DFT results

Calculations on a Ga atom (bonded to 4 O; 3.80 Å from the defect) at interstitial H (charge -1; as a hydroxyl; nearest metals Ga at 2.6 Å, Zn at 2.6 Å, Zn at 2.8 Å, In at 2.9 Å and In at 3.1 Å) in am-InGaZnO4 with r2SCAN (remark: not checked against measurements; a learned potential made the glass; metals trap two of the electrons, and in HSE06 such forms are almost never as stable as charge +1; without the cell's charged background, about 0.2 eV higher per unit of positive charge; with the core hole its sign may differ) yield a Ga 1s binding energy shift in the initial-state approximation, relative to the Ga mean in the pristine film of -0.19 eV and a change in the atom's initial-state Ga 1s binding energy on introducing the defect of -0.19 eV.